DFT results

formula  space group  system  method  result
C3I3Sb3  R-3c, rhombohedral  3 GPa  r2SCAN+rVV10  mh* (harmonic average over directions) 0.729 m₀
Hg5PbS3Se3  P3m1, trigonal  -  r²SCAN  mass density 7.301 g/cm^3; average nearest-neighbor distance ⟨dNN⟩ 2.637 Å; lattice constant a 4.295 Å; cell parameter along the c axis 21.98 Å; average Pb-site bond length (4 nearest neighbors) 2.927 Å